Computed values

formula, symmetry, case, method, remark, result
Hf₂S₅SeSn, -, "Zr_Hf center (next to 6 S) in a sheet, 1 in 6", DFT-r2SCAN, -, E_vac − E_CBM 5.49 eV
As₃BGa₄Sb₂, R3m, "Hᵢ[0] center, 40-atom cell", DFT-HSE06, -, calculated energy of the lowest unoccupied state relative to the highest occupied state 0.119 eV
cadmium oxide, Pm3̄n, "V_Cd[0] center, 24-atom cell, Cd-rich", DFT-PBEsol, -, ΔEf 4.72 eV
ordered InAs₀.₄Sb₀.₆, Cm, -, DFT (LDA), doubtful: it includes the strain energy of another functional's geometry, formation energy from the elements -0.11 eV per atom